Simulation summary

* CoNi3 (Pm-3m, No. 221), lattice parameters set to Ni3Sn values: DFT-HSE06 (remark: doubtful: the run may have ended in a false, metastable or unconverged electronic or spin state) frequency of the lowest Γ-point optical mode (negative values denote imaginary frequencies) 164.0 cm-1
* CdMg6S7 (R3m): DFT-PBEsol frequency of the lowest Γ-point optical mode (negative values denote imaginary frequencies) 30.32 cm-1
* O12Sc6W (R-3, No. 148), lattice parameters set to Ti6WO12 values: DFT-r2SCAN frequency of the lowest Γ-point optical mode (negative values denote imaginary frequencies) 146.8 cm-1
* BGa3In2P6 (Pmm2, No. 25): DFT-r2SCAN frequency of the lowest Γ-point optical mode (negative values denote imaginary frequencies) 52.25 cm-1, lattice thermal conductivity at 300 K, averaged over x, y and z 15.06 W/(m K), mean phonon thermal conductivity κph at 300 K, excluding phonon-isotope scattering 15.36 W/(m K)
* Al3In2P4Sb (R3m, No. 160): SevenNet-l3i5 (machine-learned potential) frequency of the lowest Γ-point optical mode (negative values denote imaginary frequencies) 44.97 cm-1
* monoclinic HfO2 (P21/c), +2% uniaxial strain along [001]: DFT-r2SCAN frequency of the lowest Γ-point optical mode (negative values denote imaginary frequencies) 106.5 cm-1, lattice thermal conductivity at 300 K, averaged over x, y and z 11.19 W/(m K), mean phonon thermal conductivity κph at 300 K, excluding phonon-isotope scattering 11.22 W/(m K); vs measured: unstrained HfO2 (monoclinic, P21/c): thermal conductivity 1.14 W/(m K)
* Co2SiZn2 (P-3m1, No. 164): DFT-HSE06 frequency of the lowest Γ-point optical mode (negative values denote imaginary frequencies) 146.7 cm-1
* RuPtAgAl3 (Amm2): DFT-HSE06 frequency of the lowest Γ-point optical mode (negative values denote imaginary frequencies) 25.29 cm-1
* Al4Pb4Sc3Y (Cm, No. 8): SevenNet-0 (machine-learned potential) frequency of the lowest Γ-point optical mode (negative values denote imaginary frequencies) 41.93 cm-1
* NbNi2 (Immm, No. 71): DFT-PBEsol frequency of the lowest Γ-point optical mode (negative values denote imaginary frequencies) 168.6 cm-1
* AlO3V (R-3, No. 148): DFT-r2SCAN frequency of the lowest Γ-point optical mode (negative values denote imaginary frequencies) 245.2 cm-1
* AgBaBi (P6_3/mmc, No. 194): DFT-PBEsol frequency of the lowest Γ-point optical mode (negative values denote imaginary frequencies) 29.69 cm-1